Calculated properties

According to PBEsol ΔSCF on r2SCAN+rVV10 geometries, a C atom (in C5H13InNO; bonded to 2 H, C and In) of the adsorbed product of the step O-InMe(dmp)* + H2O → O-In(OH)(dmp)* + CH4 (earlier: InMe2(dmp) binds at O-H and loses Me as CH4; dmp = 3-dimethylaminopropyl) on hydroxylated (0001) slab of wurtzite ZnO (bridging OH: 5.6 nm⁻²) (coverage 0.92 per nm²) (remark: its lab check passed, but had no case like this; the slab has an unscreened polarization field; the slab's own field lowers the top's lines by roughly 0.2 eV against the substrate's; the product may have lower forms) has a core-level C 1s binding energy (from the vacuum level of the adsorbate-free surface, calibrated to one measured line) of 287.54 eV.
At the r2SCAN level, a Zn atom (neighbours O at 1.95, 1.98 and 2.03 Å; H at 1.63 Å; nearest metal Zn at 3.07 Å; 1.63 Å from the defect) at an O vacancy holding one H (charge -1; as H on metal; the missing O was bonded to 1 Ga and 3 Zn; nearest metals Zn at 1.8 Å, Zn at 1.9 Å, Ga at 2.3 Å, Zn at 2.4 Å and Zn at 3.3 Å) in amorphous Ga-Zn oxide (Ga:Zn = 1:2) (remark: such values missed their lab check; a learned potential made the glass; metals trap two of the electrons, and in HSE06 such forms are almost never as stable as charge +1; includes a lasting rearrangement of the glass; the sign means little, as η is near 1) shows a quadrupole coupling C_Q of ⁶⁷Zn of 15.5 MHz and a field-gradient asymmetry η of 0.92.
According to rev-vdW-DF2//r2SCAN+rVV10, the etch step (*N)2(*NH)SiF + HF(g) + NH3(g) → (*N)2SiF2···*NH2 + NH3(g) (HF adding across the Si-N back bond (to *NH), with NH3 as the proton's relay) on β-Si3N4(0001) terminated with 6.0 OH/nm² and 6.0 NH/nm² (1.50 nm² cell) (remark: r2SCAN+rVV10 missed its lab check on barriers; a lower path may exist; the surface is metastable, as it has a lower form) has an activation barrier (from the adsorbed state) of 1.66 eV, a transition-state energy (relative to the separated reactants) of 0.23 eV, a reverse barrier (from the adsorbed products) of 0.81 eV and an overall barrier (largest rise from any state to a later one, desorption included) of 1.72 eV.
According to r2SCAN molecular dynamics, one impact of a neutral 15 eV Ar atom on bare TiN(100) (incident along the normal, aimed at a point 0.1 Å from the middle of the widest gap between the top atoms, on a line that passes 1.40 Å from N at the top and 1.58 Å from N at the top, slab at 0 K, depths below the host's highest atom, negative above it) (remark: one trajectory, not a mean) has a gain in potential energy (at 186.8 fs) of 4.83 eV.